First-principles data

When Sr3La2As4 (strontium lanthanum arsenide) in #62 is calculated with r2SCAN, the net magnetization is 0.00 Bohr magnetons per atom. We ran r2SCAN, by a search for non-collinear orders on K8Os3Nb5O24 (potassium osmium niobium oxide) in #139 and found that its net magnetic moment (non-collinear calculation) is 1.02 μB per formula unit. We ran r2SCAN on a (111)-oriented surface of LiTaMnH6 (lithium tantalum manganese hydride) in #216 and found that its specific surface energy is 0.60 J/m2. We ran r2SCAN on Ba3Sr4Hf6V2As2O17 in I4/mmm and found that its calculated density is 7.58 g/cm^3, its energy relative to the most stable decomposition products is 58 meV atom⁻¹, its cohesive energy is 6.53 eV per atom and its N(E_F) is 0.21 per eV per atom. We ran r2SCAN on SrCuIn5 intermetallic in #63 (NSP calculation) and found that its E_form is -0.30 eV per atom. When CaSn2O4 (calcium tin oxide) in #74 is calculated with r2SCAN, the bulk elastic modulus is 77 GPa. When AuGeN in #186 is calculated with r2SCAN, the atomic volume is 14.5 Å³ per atom. When NiPd5Se (nickel palladium selenide) in #123 is calculated with r2SCAN (remark: the magnetic order is undecided), the maximum magnetic moment on an individual atom is 1.42 μB, the saturation magnetisation μ_0M_s is 0.20 T, the absolute DOS spin polarization at E_F is 23 % and the E(lowest non-FM order) − E(FM) is 2 meV per magnetic atom. We ran r2SCAN on VCuSi2 (vanadium copper silicide) in #11 and found that its E_form is -0.04 eV per atom. We ran r2SCAN on Ba2Mn2O5 in P1 and found that its maximum magnetic moment on an individual atom is 3.24 μB, its saturation magnetisation μ_0M_s is 0.00 T and its E(lowest non-FM order) − E(FM) is -69.4 meV per magnetic atom. When a (111)-oriented surface of Ti2Co3RhSn2 intermetallic in #224 is calculated with r2SCAN, the specific surface energy is 2.37 J/m2. We ran HSE06 on LiNO3 in #167 and found that its computed bandgap is 5.19 eV. When Bi2IrO6 (bismuth iridium oxide) in #146 is calculated with r2SCAN, the E_form is -0.99 eV per atom. When Co3In3P4 (cobalt indium phosphide) in #31 is calculated with r2SCAN+rVV10, the computed bandgap is 0.00 eV. We ran r2SCAN on Mn2NiAl3 intermetallic in #164 and found that its modulus of elasticity in shear is 67 GPa and its modulus of elasticity is 171 GPa. When YSc5Fe10Be2 intermetallic in #44 is calculated with r2SCAN, the bulk elastic modulus is 105 GPa.